1. wurtzite BeTe, (11-20) plane strained biaxially by +0.75%: GW (G₀W₀@r2SCAN) calculated direct gap Eg,dir 3.915 eV [measured: unstrained BeTe (F-43m): smallest direct gap 4.2 eV]
2. Ti₃Nb₂Co in P4/mmm: r2SCAN electronic DOS in a window of about ±0.4 eV centered on the Fermi energy 1.186 states/eV per atom, Γ-point frequency of the computational cell's topmost phonon branch 285.1 1/cm
3. CsRbTe₂ in Pmc2₁: PET-OMat-S+D3(BJ) (machine-learned potential) cell volume per atom 41.3 Å³ per atom
4. Na3Li3TePo2 in Imm2: optB86b-vdW (remark: doubtful: it includes the strain energy of another functional's geometry) energy relative to the composition-weighted average of Na₆TePo₂ and Li₆TePo₂ in their Immm forms 42.62 meV/atom
5. Ba2LaTaO6 in Fm-3m: r2SCAN (remark: without LO-TO splitting) highest-frequency Γ mode without LO–TO splitting 825 1/cm
6. KGaSe₂ in C2/c: r2SCANh calculated direct gap Eg,dir 3.519 eV
7. Ca2CuO3 in Immm: PBEsol+SOC electronic DOS in a window of about ±0.4 eV centered on the Fermi energy 0.138 states/eV per atom
8. Ba₃CaMg₂ in P4/mmm: PBEsol a-axis length 4.252 angstrom, cell length c 14.22 angstrom, mass density 3.233 g/cc, ⟨dNN⟩ 3.757 angstrom, mean bond length at the Ba site for 8-fold coordination 3.836 angstrom